Relaxed structures from a DFT study of these cases:
- a P vacancy with added O near the interface of Al2O3 on In-terminated InP(001)
- a P vacancy near the interface of Al2O3 on In-terminated InP(001)

They can include metastable forms and reference structures, such as a clean host or a free molecule. Learned potentials proposed many of the starting structures, and made any amorphous part.

A periodic cell (Al58H2In56O99P47, net moment 1 μB), relaxed in r2SCAN:
262
Lattice="11.8136 0 0 0 11.8136 0 0.3338 0.4991 31.6408" pbc="T T T"
In 0.512 0.143 0.068
In 8.982 3.065 0.144
O 7.891 10.859 0.11
In 2.756 3.323 0.23
In 11.508 6.298 0.162
In 6.064 0.049 0.428
In 8.923 9.235 0.904
In 2.93 9.089 0.987
P 4.507 4.776 1.546
P 7.402 1.795 1.696
P 10.277 4.661 1.694
P 1.533 1.73 1.821
P 1.346 7.421 1.842
P 7.299 7.503 1.756
P 10.638 10.797 1.852
P 4.535 10.651 2.029
In 5.883 3.294 3.14
In 8.955 0.323 3.2
In 11.808 3.213 3.192
In 3.048 6.086 3.225
In 8.831 6.111 3.248
In 0.034 9.127 3.311
In 2.962 0.343 3.387
In 5.961 9.006 3.368
P 4.525 1.8 4.74
P 1.525 4.64 4.696
P 7.362 4.663 4.736
P 10.34 7.605 4.71
P 7.485 10.593 4.682
P 10.348 1.795 4.751
P 4.402 7.602 4.784
P 1.532 10.578 4.792
In 5.982 0.249 6.176
In 11.822 0.269 6.198
In 2.989 3.203 6.226
In 8.861 3.228 6.233
In 5.923 6.144 6.235
In 11.86 6.15 6.172
In 8.907 9.111 6.207
In 2.978 9.114 6.278
P 1.505 1.722 7.687
P 7.414 1.726 7.706
P 4.452 4.674 7.714
P 10.364 4.707 7.68
P 1.476 7.63 7.706
P 7.402 7.651 7.679
P 4.483 10.611 7.682
P 10.362 10.598 7.688
In 2.981 0.246 9.171
In 8.897 0.258 9.184
In 5.94 3.205 9.191
In 11.833 3.209 9.15
In 2.964 6.148 9.165
In 8.887 6.186 9.163
In 5.928 9.121 9.17
In 11.817 9.123 9.183
P 4.457 1.721 10.65
P 1.481 4.688 10.639
P 4.447 7.619 10.629
P 7.402 10.594 10.641
P 10.378 1.743 10.652
P 7.421 4.709 10.654
P 10.342 7.652 10.668
P 1.474 10.61 10.66
In 5.965 0.276 12.134
In 2.951 3.189 12.092
In 8.934 3.255 12.13
In 5.927 6.175 12.142
In 11.817 6.154 12.131
In 2.926 9.061 12.079
In 8.847 9.126 12.144
In 11.826 0.279 12.183
P 4.424 10.543 13.485
P 7.45 1.793 13.572
P 4.43 4.647 13.579
P 1.439 7.648 13.629
P 7.408 7.62 13.643
P 10.28 10.636 13.61
P 1.475 1.823 13.653
P 10.405 4.696 13.673
In 2.97 12.026 14.927
In 2.856 6.033 14.997
In 5.902 9.163 15.021
In 8.976 0.454 15.146
In 5.951 3.224 15.062
In 11.592 9.013 15.075
In 8.934 6.173 15.162
In 11.862 3.293 15.284
O 1.54 4.749 16.187
P 1.358 10.621 16.338
P 4.668 1.432 16.385
P 7.256 10.822 16.448
P 4.491 7.48 16.482
P 7.475 4.566 16.618
P 10.458 7.48 16.732
P 10.59 1.618 16.773
In 2.847 9.011 17.528
In 8.799 9.151 17.501
In 3.122 2.797 17.7
In 6.364 6.413 17.913
In 8.939 2.951 18.149
In 1.75 5.483 18.203
O 1.458 7.551 18.318
In 6.079 0.334 18.444
O 7.259 8.121 18.564
In 1.006 11.694 18.61
O 1.579 1.885 18.832
O 7.778 1.399 19.152
O 4.53 3.256 19.178
O 2.681 10.333 19.168
H 9.476 4.056 19.369
O 8.577 10.233 19.379
O 3.387 5.893 19.64
O 4.342 0.681 19.749
O 0.762 4.534 19.845
Al 0.799 8.182 19.793
O 5.602 10.212 19.812
O 11.195 9.189 19.921
Al 7.106 9.281 19.898
Al 4.679 4.753 20.004
O 6.073 5.83 19.952
Al 1.131 2.827 20.245
Al 10.049 10.653 20.329
Al 3.975 10.838 20.284
O 11.616 11.627 20.279
Al 4.392 2.185 20.776
O 11.76 7.002 20.828
O 2.226 8.273 20.926
Al 7.945 1.398 20.954
O 11.407 2.435 20.994
Al 3.085 6.775 21.132
O 6.238 2.147 21.164
O 2.608 2.886 21.23
O 9.524 0.461 21.323
Al 0.424 5.434 21.333
O 7.135 8.233 21.382
Al 6.202 6.701 21.523
O 4.748 3.997 21.604
Al 10.824 8.38 21.607
O 8.504 3.041 21.723
O 9.502 9.639 21.706
Al 11.359 0.773 21.848
O 3.15 10.605 21.923
Al 10.235 3.225 22.11
O 2.099 5.596 22.064
O 4.529 6.887 22.094
O 7.29 11.923 22.139
Al 6.702 3.646 22.154
O 10.877 4.876 22.333
O 4.254 1.095 22.36
Al 2.108 9.225 22.477
O 1.233 0.885 22.566
Al 3.049 4.042 22.585
O 6.897 5.428 22.554
O 0.299 9.101 22.642
O 9.752 7.393 22.651
Al 8.367 8.603 22.723
Al 5.934 1.031 22.825
Al 8.924 11.49 23.01
Al 2.823 12.048 23.029
O 10.807 11.487 23.272
O 10.958 2.29 23.433
O 6.447 2.659 23.6
Al 10.193 5.994 23.607
O 1.579 3.719 23.747
O 2.812 8.071 23.679
O 4.108 4.731 23.873
O 8.47 9.994 23.914
Al 1.031 2.024 23.965
Al 3.765 6.543 23.979
O 7.537 7.712 24.049
Al 11.772 10.25 23.987
O 8.777 1.117 24.143
O 1.799 10.355 24.174
Al 7.172 6.018 24.253
O 8.884 5.189 24.434
O 6.114 0.41 24.595
O 2.763 1.212 24.552
O 11.661 6.344 24.556
Al 7.282 1.722 24.817
O 5.265 6.847 24.84
Al 1.13 5.095 24.855
Al 10.25 1.626 25.081
Al 2.372 8.954 25.164
Al 8.123 8.954 25.326
O 12.037 1.427 25.414
Al 5.004 4.508 25.377
O 6.736 4.759 25.42
O 2.557 5.967 25.357
O 10.97 9.565 25.394
O 6.324 9.565 25.606
O 9.404 7.598 25.76
Al 11.321 7.763 25.848
Al 8.474 4.128 25.893
O 10.17 3.319 25.96
Al 5.377 8.157 26.044
Al 3.66 1.373 26.073
O 4.584 2.935 26.131
Al 6.051 11.236 26.072
O 7.778 2.501 26.256
O 1.216 8.314 26.313
O 3.692 8.746 26.291
O 1.012 4.276 26.437
O 9.697 0.467 26.482
O 4.536 11.796 26.759
O 8.563 9.731 26.915
Al 10.24 10.523 26.878
Al 0.724 0.975 27.002
O 4.467 5.308 26.981
Al 2.591 5.084 27.133
Al 11.379 3.591 27.232
O 11.076 6.538 27.181
Al 9.308 6.648 27.24
O 6.555 7.443 27.223
O 12.038 11.17 27.225
O 2.364 1.434 27.318
O 8.632 5.048 27.433
O 6.908 12.091 27.412
Al 8.399 1.29 27.594
Al 2.57 8.097 27.691
Al 4.789 3.634 27.888
O 11.511 1.998 28.041
O 1.905 6.437 28.078
Al 5.539 6.319 28.236
Al 7.648 8.862 28.267
O 3.049 3.796 28.364
O 10.796 9.425 28.413
Al 12.07 6.142 28.548
O 4.144 7.558 28.47
Al 5.364 12.162 28.541
O 4.865 2.069 28.628
O 6.142 4.62 28.616
O 6.076 9.679 28.624
O 8.829 7.474 28.666
O 8.561 2.681 28.763
O 11.66 4.437 28.808
O 1.986 9.526 28.816
Al 0.392 10.37 28.763
Al 3.046 1.92 28.949
Al 7.871 4.258 28.902
O 9.2 12.126 29.034
O 3.668 11.945 29.347
Al 10.643 1.234 29.419
Al 5.143 8.546 29.547
Al 10.005 8.404 29.681
O 11.463 7.118 29.8
O 8.467 9.546 29.774
O 6.08 7.077 29.907
O 11.785 11.721 29.885
Al 2.999 10.493 29.956
Al 8.034 11.215 29.998
O 6.432 12.026 30.018
O 1.723 2.163 30.146
Al 0.555 3.506 30.173
O 8.107 4.846 30.605
O 10.9 2.497 30.723
O 4.138 9.351 30.694
H 4.271 3.013 30.866
O 1.271 4.758 31.186
O 10.373 8.449 31.432
O 2.085 10.823 31.413
In 6.778 6.224 31.636

A periodic cell (Al58H2In56O99P47, charge -1), relaxed in r2SCAN:
262
Lattice="11.8136 0 0 0 11.8136 0 0.3338 0.4991 31.6408" pbc="T T T"
In 6.44 5.712 0
In 0.502 0.149 0.063
In 8.981 3.06 0.148
O 7.877 10.852 0.098
In 2.747 3.312 0.231
In 11.511 6.286 0.16
In 6.058 0.048 0.423
In 8.91 9.227 0.885
In 2.921 9.093 0.985
P 4.506 4.759 1.556
P 7.404 1.784 1.704
P 10.278 4.652 1.701
P 1.527 1.72 1.827
P 1.349 7.412 1.844
P 7.298 7.491 1.762
P 10.629 10.781 1.849
P 4.537 10.643 2.033
In 8.953 0.304 3.212
In 11.802 3.199 3.208
In 5.882 3.278 3.155
In 3.049 6.075 3.237
In 8.83 6.098 3.259
In 11.84 9.113 3.316
In 2.959 0.328 3.396
In 5.959 8.993 3.378
P 1.527 4.623 4.708
P 7.365 4.645 4.75
P 10.343 7.587 4.722
P 7.485 10.573 4.699
P 4.524 1.779 4.753
P 10.348 1.772 4.768
P 4.406 7.586 4.8
P 1.531 10.557 4.801
In 5.979 0.226 6.202
In 11.824 0.243 6.224
In 2.982 3.176 6.247
In 11.864 6.133 6.194
In 8.908 9.087 6.23
In 8.858 3.204 6.257
In 5.926 6.122 6.26
In 2.975 9.093 6.301
P 1.513 1.685 7.715
P 7.409 1.701 7.731
P 4.442 4.653 7.726
P 10.377 4.674 7.693
P 1.478 7.61 7.734
P 7.414 7.621 7.706
P 4.48 10.587 7.707
P 10.371 10.563 7.712
In 2.976 0.202 9.229
In 8.903 0.226 9.207
In 5.915 3.177 9.216
In 11.842 3.179 9.183
In 2.958 6.117 9.203
In 8.914 6.155 9.192
In 5.925 9.088 9.197
In 11.825 9.1 9.239
P 7.421 4.676 10.644
P 4.428 1.711 10.692
P 10.394 1.698 10.67
P 1.485 4.651 10.68
P 4.442 7.59 10.655
P 10.384 7.59 10.717
P 1.478 10.569 10.738
P 7.409 10.558 10.653
In 5.952 0.24 12.137
In 8.924 3.211 12.12
In 5.947 6.144 12.147
In 8.869 9.082 12.149
In 2.91 3.152 12.194
In 11.847 6.087 12.235
In 2.91 8.978 12.166
In 11.854 0.294 12.272
P 4.401 10.538 13.489
P 7.471 1.725 13.561
P 4.496 4.599 13.584
P 7.396 7.619 13.645
P 10.313 10.562 13.619
P 10.354 4.621 13.689
P 1.396 1.884 13.805
P 1.531 7.492 13.775
In 2.95 12.029 14.945
In 5.91 9.197 15.023
In 8.959 0.351 15.138
In 5.986 3.148 15.068
In 8.881 6.117 15.139
In 11.659 8.966 15.095
In 3.157 5.988 15.212
In 11.647 3.35 15.582
P 4.658 1.413 16.401
P 1.393 10.577 16.354
P 4.619 7.593 16.55
P 7.245 10.798 16.466
P 7.46 4.535 16.639
O 2.448 4.716 16.748
P 10.411 7.442 16.703
P 10.504 1.429 16.819
In 8.805 9.156 17.531
In 3.153 2.94 17.597
In 2.803 8.913 17.593
In 0.627 5.48 17.694
In 6.383 6.402 17.967
In 8.923 2.883 18.134
O 1.339 7.514 18.277
In 6.045 0.334 18.436
O 7.314 8.099 18.62
In 1.046 11.753 18.584
O 1.59 1.985 18.717
O 4.493 3.281 19.147
O 7.747 1.379 19.152
O 2.679 10.341 19.164
H 9.544 4.012 19.296
O 8.58 10.249 19.39
O 3.511 5.994 19.61
O 4.33 0.679 19.754
O 0.741 4.587 19.756
Al 0.771 8.157 19.775
O 5.604 10.212 19.816
O 11.178 9.197 19.93
Al 7.113 9.291 19.917
Al 4.67 4.788 19.968
O 6.162 5.765 19.986
Al 1.134 2.898 20.154
Al 10.064 10.67 20.321
Al 3.971 10.836 20.279
O 11.642 11.642 20.258
Al 4.37 2.209 20.737
O 11.717 7.014 20.831
Al 7.944 1.403 20.943
O 2.203 8.273 20.907
O 11.437 2.45 20.956
O 6.23 2.151 21.146
Al 3.112 6.783 21.063
O 2.586 2.906 21.189
O 9.539 0.479 21.304
Al 0.443 5.446 21.266
O 7.128 8.244 21.403
Al 6.197 6.701 21.524
O 4.746 4.002 21.575
Al 10.815 8.401 21.61
O 8.51 3.054 21.686
O 9.495 9.674 21.722
Al 11.382 0.793 21.819
O 3.155 10.604 21.926
O 2.107 5.61 22.019
Al 10.25 3.236 22.062
Al 6.683 3.665 22.116
O 4.527 6.922 22.111
O 7.296 11.934 22.131
O 4.245 1.118 22.349
O 10.895 4.885 22.295
Al 3.049 4.065 22.541
Al 2.103 9.22 22.453
O 1.242 0.89 22.561
O 6.897 5.436 22.563
O 0.296 9.113 22.645
O 9.743 7.412 22.659
Al 8.359 8.617 22.733
Al 5.931 1.056 22.792
Al 8.937 11.488 22.987
Al 2.829 12.057 23.021
O 10.816 11.507 23.264
O 10.964 2.308 23.402
O 6.46 2.677 23.57
Al 10.217 5.991 23.57
O 1.587 3.735 23.729
O 2.801 8.087 23.677
O 4.106 4.752 23.841
Al 1.038 2.042 23.941
Al 3.775 6.566 23.922
O 8.465 10.009 23.924
Al 11.78 10.27 23.981
O 8.784 1.123 24.124
O 7.527 7.724 24.067
Al 7.212 6.016 24.242
O 1.797 10.375 24.183
O 8.908 5.2 24.425
O 2.767 1.229 24.544
O 11.666 6.354 24.546
O 6.112 0.432 24.578
Al 7.289 1.738 24.783
Al 1.141 5.105 24.834
O 5.243 6.835 24.858
Al 10.258 1.634 25.049
Al 2.371 8.969 25.158
Al 8.12 8.967 25.333
O 12.042 1.447 25.395
Al 4.998 4.588 25.36
O 6.747 4.78 25.419
O 2.568 5.969 25.351
O 10.972 9.579 25.388
O 6.317 9.58 25.616
O 9.404 7.616 25.768
Al 11.322 7.772 25.834
O 10.171 3.322 25.948
Al 8.48 4.133 25.882
Al 5.373 8.162 26.04
Al 3.666 1.414 26.054
O 4.575 2.989 26.113
Al 6.048 11.262 26.053
O 7.778 2.506 26.235
O 1.217 8.325 26.311
O 3.691 8.764 26.29
O 1.01 4.291 26.424
O 9.703 0.476 26.467
O 4.54 11.834 26.748
O 8.566 9.744 26.922
Al 10.245 10.533 26.865
Al 0.73 0.99 26.981
O 4.47 5.343 26.995
Al 2.592 5.104 27.114
Al 11.382 3.6 27.215
O 11.08 6.548 27.173
Al 9.314 6.654 27.235
O 6.553 7.464 27.232
O 12.041 11.187 27.219
O 2.367 1.457 27.304
O 8.641 5.052 27.427
O 6.909 12.099 27.405
Al 8.403 1.296 27.57
Al 2.573 8.114 27.685
Al 4.79 3.661 27.868
O 11.516 2.009 28.03
O 1.911 6.452 28.073
Al 5.537 6.336 28.242
Al 7.658 8.866 28.27
O 3.047 3.816 28.355
O 10.807 9.431 28.41
Al 12.077 6.151 28.535
O 4.146 7.585 28.478
Al 5.365 12.193 28.526
O 4.865 2.096 28.613
O 6.149 4.634 28.612
O 8.569 2.686 28.745
O 8.836 7.476 28.668
O 6.103 9.691 28.66
O 11.663 4.446 28.797
O 1.992 9.546 28.813
Al 0.397 10.385 28.754
Al 3.047 1.945 28.933
Al 7.875 4.262 28.892
O 9.197 12.13 29.022
O 3.672 11.966 29.339
Al 10.637 1.244 29.401
Al 5.15 8.559 29.558
Al 10.019 8.406 29.676
O 11.475 7.12 29.797
O 8.488 9.552 29.777
O 6.071 7.08 29.922
O 11.782 11.733 29.879
Al 3.006 10.514 29.951
Al 8.024 11.218 29.98
O 6.431 12.055 30.009
O 1.727 2.177 30.141
Al 0.552 3.513 30.16
O 8.107 4.838 30.604
O 10.898 2.503 30.713
O 4.141 9.371 30.698
H 4.271 3.011 30.87
O 1.266 4.758 31.188
O 10.375 8.435 31.433
O 2.088 10.838 31.41

A periodic cell (Al58H2In56O99P47, charge -1), relaxed in r2SCAN:
262
Lattice="11.8136 0 0 0 11.8136 0 0.3338 0.4991 31.6408" pbc="T T T"
In 6.439 5.721 -0.001
In 0.496 0.149 0.065
In 8.978 3.068 0.148
O 7.891 10.861 0.094
In 2.747 3.327 0.226
In 11.504 6.3 0.157
In 6.067 0.049 0.427
In 8.92 9.239 0.897
In 2.923 9.1 0.992
P 4.514 4.761 1.556
P 7.414 1.785 1.706
P 10.289 4.654 1.697
P 1.542 1.722 1.819
P 1.355 7.413 1.842
P 7.311 7.494 1.76
P 10.642 10.786 1.859
P 4.549 10.641 2.034
In 8.969 0.312 3.221
In 11.823 3.202 3.204
In 5.897 3.283 3.158
In 3.061 6.081 3.237
In 8.845 6.102 3.259
In 0.044 9.115 3.322
In 2.975 0.335 3.394
In 5.977 8.996 3.38
P 1.55 4.621 4.707
P 7.388 4.645 4.749
P 10.363 7.584 4.723
P 7.508 10.571 4.7
P 4.546 1.779 4.751
P 10.374 1.775 4.768
P 4.428 7.586 4.8
P 1.556 10.559 4.799
In 6.006 0.229 6.203
In 11.853 0.244 6.226
In 3.019 3.185 6.248
In 0.068 6.123 6.194
In 8.933 9.086 6.234
In 8.889 3.209 6.258
In 5.953 6.125 6.261
In 3.004 9.1 6.301
P 1.541 1.699 7.705
P 7.447 1.7 7.725
P 4.496 4.642 7.735
P 10.395 4.677 7.707
P 1.518 7.59 7.715
P 7.445 7.616 7.709
P 4.516 10.589 7.71
P 10.405 10.558 7.711
In 3.021 0.235 9.213
In 8.939 0.228 9.204
In 5.99 3.184 9.237
In 11.874 3.182 9.189
In 3.001 6.11 9.197
In 8.922 6.147 9.22
In 5.963 9.086 9.201
In 11.859 9.063 9.213
P 4.5 7.563 10.649
P 4.486 1.727 10.692
P 10.42 1.705 10.672
P 1.525 4.654 10.677
P 7.468 4.668 10.722
P 10.42 7.573 10.716
P 1.53 10.55 10.659
P 7.454 10.556 10.652
In 6.018 0.262 12.134
In 2.967 8.992 12.103
In 8.904 9.064 12.148
In 11.873 0.204 12.176
In 2.998 3.204 12.189
In 9.018 3.224 12.202
In 5.934 6.116 12.226
In 11.898 6.088 12.247
P 4.519 10.478 13.444
P 1.534 1.706 13.634
P 7.483 1.771 13.597
P 10.321 10.579 13.608
P 4.389 4.699 13.727
P 1.546 7.593 13.693
P 7.492 7.555 13.651
P 10.539 4.562 13.8
In 3.066 11.935 14.895
In 6.034 9.169 15.006
In 8.975 0.359 15.144
In 5.959 3.209 15.081
In 11.677 8.976 15.074
In 9.015 6.101 15.186
In 11.924 2.957 15.416
In 2.873 6.075 15.37
P 1.413 10.612 16.325
P 4.756 1.338 16.37
P 4.656 7.645 16.5
P 7.346 10.752 16.481
P 7.5 4.54 16.634
O 1.607 3.768 16.702
P 10.542 7.43 16.735
P 10.522 1.406 16.851
In 3.037 2.534 17.604
In 2.912 9.048 17.573
In 8.89 9.098 17.554
In 6.401 6.429 17.896
In 1.679 5.606 17.988
In 8.95 2.905 18.13
O 1.445 7.722 18.336
In 6.108 12.093 18.425
O 7.367 8.07 18.63
In 0.924 11.653 18.601
O 1.584 1.779 18.907
O 4.325 3.291 19.096
O 7.763 1.39 19.15
O 2.651 10.374 19.201
H 9.541 3.999 19.335
O 8.547 10.26 19.397
O 3.323 5.95 19.579
O 4.373 0.688 19.737
O 0.793 4.566 19.754
Al 0.78 8.258 19.814
O 5.58 10.188 19.796
Al 4.583 4.782 19.916
O 6.014 5.828 19.916
O 11.128 9.209 19.928
Al 7.099 9.276 19.898
Al 1.114 2.857 20.196
Al 10.008 10.68 20.348
Al 3.964 10.861 20.286
O 11.582 11.619 20.311
Al 4.342 2.22 20.718
O 11.742 7.038 20.817
Al 7.917 1.421 20.941
O 11.395 2.456 20.97
O 2.202 8.315 20.953
O 6.206 2.184 21.12
Al 3.047 6.799 21.083
O 2.561 2.897 21.232
Al 0.416 5.448 21.243
O 9.495 0.49 21.336
O 7.094 8.238 21.394
O 4.706 4.029 21.527
Al 6.151 6.704 21.484
Al 10.787 8.4 21.605
O 8.479 3.069 21.693
O 9.462 9.668 21.732
Al 11.335 0.798 21.845
O 3.147 10.632 21.947
O 2.072 5.615 22.03
Al 10.216 3.246 22.068
Al 6.66 3.674 22.101
O 4.485 6.908 22.073
O 7.252 11.95 22.124
O 4.224 1.148 22.329
O 10.872 4.895 22.276
Al 3.019 4.067 22.547
O 6.869 5.447 22.521
Al 2.086 9.255 22.496
O 1.203 0.893 22.572
O 9.716 7.406 22.645
O 0.265 9.128 22.637
Al 8.325 8.615 22.727
Al 5.9 1.072 22.79
Al 8.889 11.502 23.003
Al 2.812 12.098 23.001
O 10.771 11.516 23.296
O 10.93 2.314 23.409
O 6.422 2.692 23.559
Al 10.195 5.993 23.562
O 1.557 3.739 23.736
O 2.785 8.088 23.69
O 4.09 4.749 23.829
Al 1.008 2.049 23.948
Al 3.74 6.561 23.928
O 8.421 10.011 23.922
Al 11.741 10.267 23.986
O 8.739 1.138 24.13
O 7.504 7.719 24.06
Al 7.191 6.011 24.213
O 1.756 10.354 24.195
O 8.884 5.189 24.4
O 2.748 1.235 24.538
O 11.638 6.353 24.545
O 6.073 0.446 24.575
Al 7.244 1.758 24.786
Al 1.11 5.105 24.84
O 5.215 6.837 24.844
Al 10.228 1.628 25.049
Al 2.341 8.96 25.176
O 2.545 5.961 25.347
Al 8.092 8.963 25.331
O 12.016 1.45 25.399
Al 4.977 4.587 25.355
O 6.725 4.783 25.396
O 10.94 9.569 25.392
O 6.288 9.578 25.608
O 9.374 7.607 25.765
Al 11.293 7.767 25.841
O 10.144 3.32 25.949
Al 8.458 4.136 25.876
Al 5.347 8.158 26.034
Al 6.024 11.261 26.045
Al 3.649 1.409 26.052
O 4.56 2.986 26.105
O 7.745 2.516 26.239
O 1.187 8.314 26.324
O 3.664 8.75 26.303
O 0.985 4.289 26.427
O 9.677 0.472 26.46
O 4.518 11.827 26.744
O 8.538 9.739 26.918
Al 10.217 10.53 26.868
Al 0.709 0.985 26.98
O 4.449 5.339 26.989
Al 2.57 5.095 27.115
Al 11.357 3.593 27.217
O 11.051 6.539 27.174
Al 9.285 6.652 27.237
O 6.524 7.461 27.227
O 12.018 11.182 27.216
O 2.348 1.45 27.299
O 8.61 5.052 27.421
O 6.889 12.097 27.397
Al 8.381 1.297 27.568
Al 2.55 8.103 27.699
Al 4.773 3.654 27.864
O 11.495 2.001 28.028
O 1.886 6.441 28.075
Al 5.515 6.333 28.243
O 3.03 3.806 28.347
Al 7.629 8.867 28.268
O 10.782 9.43 28.406
Al 12.05 6.142 28.535
O 4.119 7.57 28.493
Al 5.351 12.179 28.527
O 4.849 2.086 28.604
O 6.127 4.631 28.611
O 6.068 9.691 28.646
O 8.545 2.683 28.743
O 8.809 7.476 28.667
O 11.641 4.437 28.798
O 1.969 9.539 28.819
Al 0.375 10.38 28.753
Al 3.031 1.935 28.928
Al 7.854 4.258 28.892
O 9.187 12.128 29.013
O 3.656 11.958 29.335
Al 10.627 1.237 29.405
Al 5.13 8.555 29.557
Al 9.994 8.407 29.674
O 11.446 7.112 29.794
O 8.46 9.55 29.771
O 6.063 7.083 29.918
O 11.769 11.726 29.881
Al 2.988 10.509 29.955
Al 8.02 11.22 29.982
O 6.423 12.048 30.01
O 1.713 2.169 30.135
Al 0.543 3.509 30.161
O 8.096 4.838 30.6
O 10.887 2.498 30.713
O 4.126 9.369 30.699
H 4.258 3.043 30.838
O 1.26 4.758 31.179
O 10.374 8.457 31.424
O 2.082 10.838 31.417
